Relaxed structures from a DFT study of interstitial Si near the interface of SiO2 on Si3N4

They can include metastable forms and reference structures, such as a clean host or a free molecule. Learned potentials proposed many of the starting structures, and made any amorphous part.

A periodic cell (H11N81O75Si98, charge -1, net moment 1 μB), relaxed in r2SCAN:
265
Lattice="11.3 0 0 0 11.3 0 0.0291 0.0511 25.4063" pbc="T T T"
O 6.322 10.161 0.093
Si 6.882 8.636 0.206
N 1.82 6.499 0.317
Si 3.225 9.769 0.274
O 10.508 10.602 0.331
O 9.015 5.932 0.365
N 10.74 7.891 0.413
Si 9.678 2.279 0.683
O 4.991 5.962 0.791
N 4.205 8.403 0.777
O 11.13 2.978 0.927
N 1.694 9.3 0.86
N 3.803 11.181 1.048
Si 1.187 2.03 1.057
Si 6.132 4.849 1.086
Si 5.539 10.946 1.237
N 8.345 3.131 1.258
Si 3.503 3.855 1.301
Si 10.04 6.644 1.396
N 6.303 1.075 1.566
O 2.594 2.557 1.652
N 5.113 3.55 1.705
N 9.302 0.905 1.838
N 6.655 7.989 1.798
Si 1.562 6.166 1.944
Si 10.649 11.148 1.89
Si 7.808 1.631 2.044
N 11.242 5.538 1.972
N 0.706 0.903 2.216
N 2.743 4.989 2.308
Si 5.06 8.45 2.34
N 7.139 5.321 2.42
Si 1.344 9.222 2.566
Si 5.553 2.188 2.684
Si 8.077 3.929 2.772
N 5.241 10.092 2.755
Si 3.79 11.053 2.847
Si 7.44 6.968 2.937
N 9.195 7.15 2.882
H 10.312 9.072 2.946
N 11.02 9.796 2.866
N 1.521 7.574 3.056
N 7.107 2.581 3.371
Si 11.028 4.642 3.424
H 3.686 6.911 3.474
N 2.427 10.215 3.493
N 4.342 1.298 3.577
N 0.924 3.452 3.721
N 9.538 3.877 3.694
N 4.457 7.533 3.67
Si 0.752 1.721 3.83
Si 2.427 4.274 3.83
H 9.754 1.816 4.122
N 10.533 1.289 4.481
Si 9.722 6.752 4.52
N 11.221 6.02 4.608
N 6.898 7.438 4.564
N 2.472 5.703 4.7
Si 1.399 6.952 4.715
N 2.017 1.169 4.879
N 3.493 3.561 4.959
Si 3.579 1.895 5.055
H 7.516 2.459 5.12
N 8.495 5.589 5.081
Si 5.31 7.27 5.14
Si 1.963 10.742 5.099
Si 9.094 4.051 5.418
N 0.436 10.443 5.747
Si 10.395 0.326 5.834
N 8.162 2.706 5.88
Si 3.369 5.033 5.932
Si 7.863 6.885 5.906
N 9.367 7.794 5.86
N 4.92 5.729 5.975
H 5.656 10.72 6.122
N 1.918 7.724 6.203
N 3.138 10.169 6.227
H 10.932 5.002 6.344
N 9.054 10.668 6.293
N 5.148 8.331 6.537
N 4.278 1.536 6.582
N 10.232 4.323 6.62
Si 3.429 8.548 6.795
Si 4.444 11.13 6.824
Si 9.437 9.085 6.942
N 2.355 5.194 7.347
N 10.834 0.884 7.363
Si 7.518 2.503 7.449
Si 5.857 5.294 7.37
N 7.074 6.573 7.366
N 6.115 3.571 7.469
Si 0.478 10.705 7.469
Si 1.894 6.821 7.747
Si 8.104 10.906 7.742
N 6.904 0.85 7.781
Si 6.422 8.158 7.841
N 7.813 9.164 7.763
Si 4.752 2.567 7.957
N 10.894 9.337 8.041
N 0.657 3.201 8.218
Si 10.312 3.818 8.218
N 3.257 7.694 8.303
N 1.674 0.281 8.373
Si 0.528 1.564 8.538
N 8.911 2.8 8.46
N 4.39 10.825 8.529
Si 2.048 4.062 8.598
N 3.322 3.007 8.804
N 4.975 5.526 8.801
N 0.672 7.029 8.974
Si 5.788 0.387 9.125
N 8.936 11.24 9.21
Si 4.385 7.001 9.427
N 5.715 8.122 9.431
Si 0.414 8.688 9.411
Si 2.847 10.923 9.441
N 5.329 1.939 9.51
Si 9.298 1.593 9.617
H 5.339 4.947 9.553
N 10.323 4.872 9.566
H 9.417 5.114 9.945
N 10.948 1.606 10.043
N 1.931 9.536 9.956
N 1.824 4.883 10.093
Si 0.356 5.767 10.177
N 6.509 10.656 10.249
Si 3.849 2.3 10.328
N 3.186 0.731 10.749
Si 8.075 11.191 10.687
H 9.029 7.222 10.81
Si 5.961 9.123 10.801
N 8.263 1.626 10.971
N 3.949 6.482 11.008
N 11.11 8.832 11.034
Si 3.044 4.986 11.31
Si 0.355 2.258 11.479
N 3.786 3.465 11.564
Si 1.419 9.292 11.582
Si 10.101 7.615 11.745
N 11.26 6.295 11.796
O 7.168 8.779 11.864
N 4.586 9.096 11.854
Si 3.859 7.598 12.312
N 8.731 10.838 12.265
Si 2.958 0.419 12.465
Si 8.874 1.29 12.515
N 2.156 7.989 12.488
N 1.492 10.747 12.518
N 10.404 2.009 12.714
O 2.286 5.348 12.725
Si 1.244 6.573 12.924
Si 7.492 9.933 13.016
O 5.303 4.57 13.085
N 6.163 11.064 13.053
Si 4.629 10.287 13.184
O 3.082 1.78 13.286
N 9.529 8.074 13.287
Si 4.191 3.196 13.358
H 10.096 8.878 13.602
O 7.962 1.665 13.795
O 7.348 6.58 13.812
N 4.641 7.019 13.765
O 5.425 2.263 13.886
Si 5.87 5.783 13.94
Si 0.509 10.486 13.895
Si 6.464 1.113 14.078
Si 11.073 2.079 14.265
O 0.971 3.132 14.326
Si 8.295 7.766 14.445
O 0.816 6.803 14.494
N 7.493 9.303 14.634
O 0.268 0.573 14.66
O 3.423 3.748 14.779
N 4.737 9.591 14.828
O 1.195 9.435 14.908
Si 4.434 7.943 15.188
O 6.129 5.135 15.415
O 10.082 2.489 15.457
Si 2.084 3.212 15.509
Si 1.408 7.949 15.5
O 6.413 0.419 15.556
Si 6.215 10.095 15.619
O 2.965 7.689 15.791
O 9.017 7.551 15.888
O 2.219 1.715 16.219
O 5.511 7.431 16.328
O 1.383 4.219 16.643
Si 6.175 5.998 16.76
O 10.303 5.602 16.923
Si 10.13 2.001 16.988
O 0.76 8.023 16.983
O 8.642 1.478 17.244
Si 9.155 6.692 17.248
O 6.051 9.876 17.248
O 11.233 0.877 17.326
Si 1.542 0.787 17.393
O 7.641 6.124 17.454
O 1.847 10.47 17.504
Si 0.078 4.576 17.566
O 5.278 5.172 17.793
O 10.517 3.253 17.925
Si 1.133 9.134 18.123
O 4.524 2.768 18.324
O 7.108 3.226 18.518
Si 7.809 1.767 18.574
O 9.553 7.472 18.638
Si 5.722 10.707 18.604
O 4.264 0.104 18.732
O 6.696 0.659 18.749
O 2.139 1.49 18.739
Si 5.639 3.892 18.693
O 11.011 9.629 18.729
O 0.501 5.203 18.989
Si 3.712 1.59 19.094
O 2.022 8.346 19.255
Si 9.876 8.798 19.524
O 8.477 9.576 19.742
O 8.865 1.55 19.772
O 5.938 9.8 19.946
O 5.638 4.532 20.177
O 3.801 6.528 20.245
Si 2.477 7.438 20.53
O 3.851 2.071 20.637
Si 0.69 4.979 20.57
O 1.783 3.791 20.727
Si 7.295 9.815 20.839
O 10.5 8.708 21.043
Si 4.797 5.556 21.098
O 1.306 6.417 21.059
Si 8.878 0.97 21.272
O 10.609 4.526 21.353
Si 3.085 3.206 21.491
O 7.595 11.277 21.531
O 10.177 0.044 21.555
O 2.9 8.456 21.732
O 3.936 4.5 21.99
O 5.795 6.447 21.986
O 7.24 8.656 21.973
O 8.92 2.358 22.12
Si 10.791 9.944 22.085
O 1.081 10.244 22.281
Si 10.011 3.508 22.505
O 2.628 2.413 22.799
Si 6.804 7.357 22.854
Si 2.169 9.235 22.932
O 11.265 2.642 23.02
O 8.104 6.467 23.267
O 10.131 9.492 23.486
Si 1.395 2.909 23.682
O 9.327 4.297 23.749
O 1.44 4.593 23.755
O 1.267 8.18 23.776
O 3.679 6.551 23.975
O 3.194 9.881 24.028
Si 8.339 5.368 24.449
N 6.116 7.782 24.367
Si 2.542 5.505 24.552
H 9.592 1.804 24.734
O 1.516 1.849 24.907
O 6.915 4.798 25.023
Si 4.699 7.185 25.109
Si 9.973 9.288 25.074
O 3.379 4.251 25.156
O 8.455 8.888 25.322
Si 1.093 8.019 25.368

A periodic cell (H11N81O75Si98, charge -1, net moment 1 μB), relaxed in r2SCAN:
265
Lattice="11.3 0 0 0 11.3 0 0.0291 0.0511 25.4063" pbc="T T T"
O 6.331 10.16 0.1
Si 6.889 8.634 0.216
N 1.826 6.497 0.322
Si 3.23 9.765 0.274
O 10.516 10.601 0.324
O 9.012 5.936 0.364
N 10.745 7.886 0.417
Si 9.677 2.278 0.685
O 5 5.96 0.795
N 4.21 8.401 0.784
O 11.128 2.976 0.932
N 1.698 9.296 0.858
N 3.81 11.178 1.047
Si 1.188 2.03 1.053
Si 6.139 4.843 1.088
Si 5.545 10.943 1.241
N 8.345 3.127 1.27
Si 3.507 3.853 1.303
Si 10.042 6.639 1.397
N 6.308 1.071 1.574
O 2.596 2.555 1.648
N 5.117 3.546 1.709
N 9.305 0.899 1.838
N 6.658 7.986 1.808
Si 1.564 6.16 1.945
Si 10.653 11.144 1.885
N 11.244 5.531 1.973
Si 7.813 1.625 2.055
N 0.71 0.901 2.213
N 2.748 4.985 2.314
Si 5.063 8.447 2.347
N 7.143 5.312 2.426
Si 1.345 9.216 2.561
Si 5.558 2.185 2.69
Si 8.079 3.921 2.784
N 5.244 10.089 2.76
Si 3.793 11.051 2.844
Si 7.441 6.959 2.94
N 9.197 7.135 2.888
H 10.313 9.071 2.949
N 11.023 9.792 2.86
N 1.522 7.567 3.058
N 7.11 2.574 3.386
Si 11.032 4.632 3.424
H 3.686 6.907 3.472
N 2.431 10.21 3.482
N 4.344 1.295 3.579
N 0.931 3.445 3.722
N 9.544 3.865 3.702
N 4.46 7.523 3.674
Si 0.758 1.715 3.829
Si 2.432 4.269 3.836
H 9.76 1.807 4.121
N 10.54 1.285 4.485
Si 9.723 6.735 4.524
N 11.223 6.007 4.612
N 6.899 7.409 4.571
N 2.474 5.696 4.712
Si 1.398 6.943 4.714
N 2.022 1.162 4.879
N 3.489 3.552 4.972
Si 3.584 1.888 5.059
N 8.508 5.566 5.106
Si 5.31 7.246 5.144
Si 1.972 10.734 5.086
H 7.522 2.446 5.164
Si 9.114 4.028 5.432
N 0.441 10.425 5.721
Si 10.402 0.316 5.832
N 8.183 2.688 5.911
Si 3.36 5.02 5.95
Si 7.865 6.866 5.914
N 9.363 7.784 5.855
N 4.916 5.709 5.994
H 5.675 10.71 6.127
N 1.911 7.717 6.201
N 3.156 10.156 6.204
N 9.055 10.665 6.292
H 10.948 4.98 6.365
N 5.147 8.314 6.534
N 4.295 1.528 6.584
N 10.265 4.28 6.629
Si 3.427 8.537 6.781
Si 4.456 11.119 6.817
Si 9.432 9.076 6.931
N 10.858 0.853 7.366
N 2.329 5.18 7.362
Si 5.864 5.283 7.387
N 7.075 6.564 7.375
Si 0.501 10.668 7.437
Si 7.555 2.483 7.489
N 6.149 3.562 7.503
Si 1.88 6.816 7.747
Si 8.108 10.892 7.746
N 6.915 0.842 7.796
Si 6.418 8.15 7.838
N 7.809 9.155 7.754
Si 4.769 2.562 7.96
N 10.896 9.316 8.01
Si 10.33 3.79 8.235
N 1.737 0.245 8.291
N 0.655 3.151 8.287
N 3.244 7.695 8.296
Si 0.588 1.501 8.525
N 8.974 2.732 8.495
N 4.406 10.809 8.525
Si 2.037 4.049 8.624
N 3.333 3.012 8.797
N 4.968 5.523 8.809
N 0.667 7.018 8.979
Si 5.793 0.38 9.126
N 8.94 11.203 9.218
Si 4.37 7.003 9.418
N 5.698 8.123 9.421
Si 0.39 8.676 9.393
Si 2.859 10.9 9.416
N 5.331 1.931 9.521
N 10.307 4.871 9.556
H 5.327 4.955 9.57
Si 9.391 1.523 9.652
H 9.393 5.117 9.91
N 1.884 9.558 9.944
N 11.078 1.365 10.071
N 1.78 4.847 10.125
Si 0.328 5.763 10.187
N 6.503 10.651 10.25
Si 3.848 2.312 10.323
N 3.158 0.742 10.725
Si 8.069 11.172 10.689
H 8.993 7.217 10.771
Si 5.928 9.123 10.794
N 8.37 1.591 11.008
N 3.905 6.503 10.993
N 11.039 8.856 10.993
Si 3.011 5.01 11.32
Si 0.439 1.242 11.637
N 3.744 3.476 11.561
Si 1.312 9.361 11.561
Si 10.038 7.628 11.729
N 11.23 6.331 11.786
N 4.54 9.121 11.826
O 7.096 8.741 11.873
Si 3.806 7.632 12.288
N 8.67 10.765 12.257
N 2.106 8.076 12.443
N 1.27 10.962 12.364
Si 2.927 0.431 12.459
Si 8.907 1.177 12.566
O 2.259 5.426 12.723
N 10.52 1.67 12.789
Si 1.205 6.651 12.911
O 5.285 4.601 13.038
Si 7.42 9.902 13.014
N 6.097 11.065 13.042
Si 4.571 10.267 13.192
O 3.128 1.778 13.28
Si 4.209 3.222 13.343
N 9.47 8.07 13.261
H 10.077 8.868 13.604
N 4.603 7.044 13.739
O 7.972 1.61 13.801
O 7.31 6.583 13.829
O 5.466 2.309 13.854
Si 5.833 5.804 13.924
Si 6.447 1.109 14.066
Si 0.314 10.37 14.087
Si 11.192 1.949 14.326
O 0.987 3.117 14.318
Si 8.268 7.779 14.433
O 0.816 6.908 14.478
N 7.433 9.301 14.63
O 3.43 3.783 14.744
O 0.553 0.547 14.792
O 1.543 9.509 14.808
N 4.693 9.59 14.831
Si 4.423 7.934 15.191
O 10.101 2.388 15.413
O 6.061 5.128 15.395
O 6.367 0.424 15.545
Si 2.098 3.268 15.502
Si 1.485 8.037 15.468
Si 6.173 10.099 15.62
O 2.993 7.608 15.85
O 8.999 7.608 15.876
O 2.268 1.822 16.288
O 5.55 7.444 16.294
O 1.388 4.301 16.6
Si 6.185 5.999 16.732
O 10.341 5.692 16.889
O 0.748 8.166 16.906
Si 10.127 2.024 16.977
O 8.637 1.517 17.242
Si 9.159 6.738 17.221
O 6.014 9.891 17.252
Si 1.558 0.857 17.414
O 11.247 0.944 17.386
O 7.666 6.107 17.4
Si 0.084 4.637 17.527
O 1.861 10.542 17.526
O 10.487 3.33 17.843
O 5.304 5.201 17.802
Si 1.13 9.204 18.105
O 4.537 2.8 18.334
Si 7.814 1.785 18.582
O 7.117 3.245 18.553
O 9.538 7.513 18.621
Si 5.716 10.728 18.61
O 6.709 0.666 18.742
Si 5.651 3.922 18.708
O 11.005 9.673 18.729
O 4.269 0.141 18.757
O 2.147 1.535 18.78
O 0.501 5.214 18.973
Si 3.723 1.63 19.113
O 2.004 8.368 19.223
Si 9.874 8.831 19.516
O 8.881 1.553 19.77
O 8.476 9.604 19.75
O 5.936 9.818 19.951
O 5.635 4.567 20.189
O 3.79 6.558 20.23
Si 2.461 7.466 20.503
Si 0.687 4.998 20.555
O 3.878 2.117 20.653
O 1.786 3.817 20.727
Si 7.292 9.838 20.844
O 1.294 6.442 21.036
O 10.501 8.726 21.034
Si 4.785 5.594 21.096
Si 8.878 0.985 21.275
O 10.609 4.542 21.343
Si 3.088 3.241 21.496
O 7.587 11.302 21.534
O 10.17 0.056 21.577
O 2.883 8.479 21.712
O 3.925 4.545 21.997
O 5.781 6.49 21.981
O 7.243 8.682 21.984
O 8.918 2.379 22.114
Si 10.785 9.95 22.091
O 1.072 10.256 22.301
Si 10.013 3.525 22.495
O 2.632 2.438 22.799
Si 6.804 7.377 22.855
Si 2.165 9.239 22.931
O 11.265 2.656 23.013
O 8.097 6.473 23.262
O 10.125 9.477 23.486
Si 1.392 2.92 23.68
O 9.333 4.312 23.744
O 1.439 4.603 23.763
O 1.273 8.174 23.775
O 3.686 6.557 23.982
O 3.198 9.874 24.028
Si 8.338 5.375 24.445
N 6.122 7.786 24.376
Si 2.549 5.508 24.554
H 9.588 1.811 24.734
O 1.511 1.856 24.901
O 6.92 4.795 25.024
Si 4.707 7.185 25.115
Si 9.978 9.283 25.075
O 3.385 4.254 25.159
O 8.463 8.886 25.341
Si 1.098 8.014 25.367

A periodic cell (H11N81O75Si98, charge -2), relaxed in r2SCAN:
265
Lattice="11.3 0 0 0 11.3 0 0.0291 0.0511 25.4063" pbc="T T T"
O 6.319 10.138 0.094
Si 6.881 8.611 0.204
N 1.819 6.474 0.32
Si 3.227 9.744 0.269
O 10.505 10.587 0.344
O 9.023 5.909 0.374
N 10.741 7.876 0.428
Si 9.681 2.263 0.684
O 4.992 5.942 0.798
N 4.206 8.38 0.781
O 11.133 2.962 0.921
N 1.695 9.281 0.859
N 3.803 11.159 1.047
Si 1.193 2.017 1.055
Si 6.135 4.833 1.094
Si 5.538 10.927 1.238
N 8.348 3.116 1.261
Si 3.505 3.84 1.313
Si 10.04 6.631 1.408
N 6.303 1.056 1.571
O 2.594 2.544 1.668
N 5.115 3.534 1.715
N 9.303 0.893 1.846
N 6.655 7.972 1.802
Si 10.65 11.138 1.9
Si 7.809 1.617 2.047
N 11.244 5.528 1.984
Si 1.566 6.154 1.95
N 0.705 0.897 2.22
N 2.747 4.977 2.317
Si 5.061 8.433 2.344
N 7.14 5.308 2.428
Si 1.348 9.213 2.567
Si 5.554 2.171 2.692
Si 8.079 3.916 2.772
N 5.241 10.076 2.757
Si 7.44 6.957 2.949
N 9.195 7.14 2.893
H 10.317 9.06 2.948
N 11.025 9.785 2.873
Si 3.791 11.041 2.854
N 1.528 7.566 3.057
N 7.109 2.567 3.371
Si 11.026 4.644 3.439
H 3.688 6.902 3.49
N 2.426 10.208 3.498
N 4.346 1.286 3.592
N 0.92 3.451 3.732
N 9.532 3.882 3.699
N 4.459 7.525 3.68
Si 0.749 1.719 3.837
Si 2.426 4.27 3.842
H 9.75 1.814 4.135
N 10.53 1.284 4.487
Si 9.723 6.76 4.54
N 11.223 6.029 4.616
N 6.897 7.436 4.573
N 2.472 5.703 4.705
Si 1.404 6.955 4.723
N 2.017 1.169 4.88
N 3.491 3.562 4.97
Si 3.578 1.895 5.074
H 7.487 2.476 5.128
N 8.501 5.599 5.105
Si 1.96 10.742 5.108
Si 5.31 7.273 5.156
Si 9.085 4.051 5.42
N 0.434 10.443 5.757
Si 10.397 0.331 5.851
N 8.135 2.723 5.883
Si 3.366 5.04 5.944
Si 7.864 6.897 5.924
N 9.366 7.809 5.874
N 4.919 5.731 5.988
N 1.923 7.734 6.204
N 3.139 10.181 6.233
H 5.639 10.741 6.166
H 10.965 4.963 6.308
N 9.05 10.681 6.309
N 5.146 8.335 6.549
N 4.261 1.556 6.613
N 10.264 4.287 6.585
Si 3.429 8.564 6.805
Si 4.424 11.149 6.865
Si 9.441 9.1 6.968
N 10.848 0.893 7.371
N 2.347 5.218 7.352
Si 5.851 5.309 7.393
N 7.071 6.585 7.381
Si 7.513 2.514 7.463
N 6.111 3.587 7.505
Si 0.483 10.709 7.484
N 6.894 0.868 7.802
Si 1.884 6.849 7.765
N 7.81 9.175 7.775
Si 8.096 10.92 7.761
Si 6.421 8.171 7.866
Si 4.744 2.587 7.998
N 10.896 9.351 8.063
N 0.672 3.197 8.209
Si 10.327 3.812 8.194
N 3.244 7.73 8.32
N 1.681 0.273 8.384
N 8.927 2.804 8.437
Si 0.54 1.562 8.561
Si 2.041 4.079 8.598
N 4.372 10.834 8.562
N 3.33 3.055 8.847
N 4.963 5.559 8.816
N 0.665 7.067 8.988
Si 5.771 0.4 9.149
N 8.945 11.249 9.213
Si 4.374 7.036 9.448
N 5.31 1.95 9.547
N 10.312 4.899 9.514
N 5.713 8.142 9.455
Si 0.409 8.725 9.466
Si 2.825 10.939 9.508
Si 9.316 1.607 9.608
H 5.32 4.98 9.57
H 9.403 5.093 9.913
N 1.892 9.577 10.049
N 10.961 1.621 10.057
N 1.799 4.917 10.073
Si 0.323 5.796 10.165
N 6.512 10.669 10.247
Si 3.825 2.304 10.373
Si 8.067 11.234 10.685
N 3.13 0.772 10.776
Si 5.941 9.156 10.835
N 8.226 1.676 10.913
H 8.956 7.257 10.879
N 3.922 6.512 11.022
N 11.068 8.854 11.066
Si 2.992 5.027 11.29
Si 0.353 2.353 11.494
N 3.791 3.517 11.615
Si 1.36 9.329 11.696
N 11.211 6.303 11.776
Si 10.063 7.643 11.772
O 7.159 8.835 11.896
N 4.548 9.142 11.854
Si 3.809 7.654 12.319
N 8.71 10.936 12.27
Si 8.829 1.406 12.476
N 2.104 7.967 12.513
Si 2.768 0.656 12.58
N 10.315 2.219 12.649
O 2.23 5.342 12.695
N 1.485 10.667 12.709
Si 1.187 6.557 12.918
O 5.527 4.723 13.024
Si 7.483 10.02 13.019
N 6.13 11.12 13.025
Si 4.542 10.408 13.171
Si 4.392 3.538 13.292
N 9.569 8.11 13.332
O 7.849 1.825 13.705
O 5.245 2.259 13.758
N 4.589 7.077 13.786
H 10.289 8.698 13.759
O 7.361 6.734 13.863
Si 6.392 1.187 14.013
Si 5.909 5.975 13.961
Si 10.965 2.085 14.21
O 0.994 2.986 14.264
Si 0.961 10.726 14.338
O 11.025 0.466 14.403
O 0.731 6.678 14.483
Si 8.344 7.89 14.496
O 3.396 3.886 14.559
N 7.539 9.418 14.642
O 0.442 9.226 14.748
N 4.777 9.651 14.812
Si 4.316 8.057 15.185
Si 2.09 3.341 15.412
O 6.074 5.259 15.408
Si 1.161 7.936 15.442
O 2.048 11.178 15.412
O 6.369 0.527 15.51
O 10.075 2.592 15.452
O 2.76 7.994 15.549
Si 6.235 10.182 15.578
O 9.034 7.605 15.942
O 2.44 2.053 16.264
O 1.313 4.436 16.438
O 5.222 7.434 16.424
Si 6.039 6.064 16.794
Si 10.303 1.933 16.919
Si 1.773 0.595 16.955
O 0.129 0.809 17.008
O 10.131 5.512 16.985
O 0.707 7.902 16.994
O 6.191 9.88 17.192
O 8.837 1.38 17.284
Si 9.077 6.697 17.285
Si 0.07 4.584 17.499
O 7.508 6.274 17.458
O 1.925 10.285 17.623
O 5.26 5.084 17.785
O 10.723 3.154 17.892
Si 1.147 9.014 18.14
O 4.628 2.675 18.338
O 7.203 3.183 18.437
O 2.225 1.276 18.467
Si 7.932 1.73 18.548
Si 5.837 10.675 18.562
O 6.83 0.61 18.74
Si 5.717 3.814 18.667
O 9.506 7.404 18.703
O 11.021 9.527 18.747
O 4.384 11.332 18.654
O 0.503 5.196 18.944
Si 3.713 1.478 18.967
O 1.986 8.153 19.265
Si 9.891 8.733 19.554
O 8.914 1.57 19.82
O 8.522 9.554 19.779
O 5.997 9.749 19.904
O 5.75 4.481 20.15
O 3.836 6.439 20.253
O 3.747 1.927 20.542
Si 0.674 4.897 20.518
Si 2.485 7.314 20.543
O 1.738 3.685 20.667
Si 7.315 9.777 20.84
Si 4.84 5.449 21.07
O 1.332 6.284 21.094
O 10.508 8.646 21.082
Si 8.89 0.934 21.292
O 10.59 4.455 21.32
Si 3.051 3.088 21.401
O 7.606 11.236 21.544
O 10.189 11.305 21.578
O 2.896 8.359 21.737
O 3.953 4.36 21.89
O 5.799 6.345 22.015
O 7.215 8.605 21.965
Si 10.806 9.902 22.091
O 8.914 2.302 22.18
O 1.099 10.195 22.28
Si 10.007 3.468 22.503
O 2.615 2.355 22.759
Si 6.794 7.306 22.85
Si 2.179 9.173 22.919
O 11.266 2.618 23.038
O 8.11 6.448 23.28
O 10.147 9.47 23.503
Si 1.411 2.877 23.663
O 9.336 4.279 23.748
O 1.461 4.559 23.746
O 1.265 8.139 23.781
O 3.684 6.516 23.979
O 3.202 9.826 24.022
N 6.114 7.753 24.367
Si 8.349 5.345 24.455
Si 2.542 5.477 24.555
H 9.589 1.782 24.739
O 1.542 1.841 24.909
O 6.922 4.781 25.033
Si 4.699 7.16 25.111
Si 9.975 9.271 25.085
O 3.383 4.23 25.168
O 8.456 8.87 25.33
Si 1.093 7.995 25.371
